First-principles data

formula; case; method; remark; distance from the attacked Ga to the leaving O [Å]; distance from the attacked Ga to the molecule's O [Å]; distance from the molecule's O to the transferred H [Å]; distance from the leaving O to the transferred H [Å]
glassy InGaZnO4; reaction Ga-O + H2O → Ga-OH + H-O of one molecule with one Ga-O bond, at one 1.91 Å bond picked for a low transition state, with the attacked Ga bonded to 5 O, and the leaving O to 2 Ga and 1 In at angles of 104° and 105° to the bond, with the molecule beside it, before it reacts; r2SCAN+rVV10; "a learned potential made the glass; other bonds change too"; 1.95; 2.96; 1.00; 1.59